Q: What does r²SCAN give for NbGa₂ (No. 141)?
A: The average volume per atom is 16 Å^3/atom.

Q: What does r²SCAN give for YSc₂Ga (No. 63)?
A: The 4p-projected electron count per Ga site in the occupied bands is 2.7 and the occupied Ga 4p band center relative to the Fermi level is -1.78 eV.

Task: estimate the HSE result for Rb₂USnS₄ (No. 10).
Answer: calculated Eg 2.0 eV

Q: What does r²SCAN give for the 193Ir Mössbauer spectrum of Li2Sc2IrPdSn2 (P-4m2)?
A: The Ir isomer shift δ (vs. Ir metal) is 0.18 mm/s.

Q: What does r²SCAN give for MnNi₃Ga₂ (No. 123)?
A: The NN Ni–Ga separation is 2.47 Å and the NN Mn–Ni separation is 2.53 Å.

Task: estimate the r²SCAN result for ScTaCo4 (F-43m).
Answer: Re(ε) at 633 nm -2.7 and Im(ε) at 633 nm 33

Q: What does r²SCAN give for Ti₄NbN₅ (No. 12)?
A: The density of states at the Fermi energy is 0.41 per eV per atom.

Task: estimate the r2SCAN+rVV10 result for CsPuS₂ (No. 166).
Answer: in-plane electron effective mass m*ab 6.9 m_0 and electron effective mass along c 42 m_0

Q: What does r²SCAN give for Sc₂MnRh₉ (No. 123)?
A: The average Sc Bader charge is 1.61 e, the average Mn Bader charge is 0.94 e and the average Rh Bader charge is -0.46 e.

Task: estimate the r²SCAN result for Sr₂HoSbO₆ (No. 14).
Answer: ratio of bulk modulus to shear modulus 1.85, P-wave velocity VP 6.22 km/s, shear sound velocity 3.49 km/s, Debye velocity 3.88 km/s, Debye temperature θD 480 K and κ_min 1.3 W/m-K

Task: estimate the r²SCAN result for Ce₂YRu₂ (No. 15).
Answer: avg. Im ε_inter for λ from 800 to 2500 nm 36

Task: estimate the r²SCAN result for Ba₂MgAg₂ (No. 12).
Answer: bare intraband plasma frequency ħω_p 2.70 eV, unscreened plasma energy (minimum over polarisation directions) 2.42 eV, lowest bulk plasmon energy 7.86 eV, localised surface plasmon Q factor (−ε1/ε2) for 633 nm light 0.92, αs (opaque sample) 35 % and visible transmittance T_vis at a film thickness of 10 nm 46 %